First-principles data

1. dissociation of adsorbed CH2C(O)CHC(CH2)O into adsorbed CH2C(O)CHC(CH)O and H on CO-precovered Rh(111) (6.0 CO per nm²), slab area 1.01 × 10⁻¹⁴ cm² per cell: optB88-vdW//rev-vdW-DF2 (remark: not checked against measurements) reaction energy at infinite separation of the adsorbed species 0.64 eV
2. splitting of an adsorbed C2H2 molecule into 2 CH adspecies on Mo(111): RPBE//rev-vdW-DF2 (remark: not checked against measurements) reaction energy at infinite separation of the adsorbed species 0.09 eV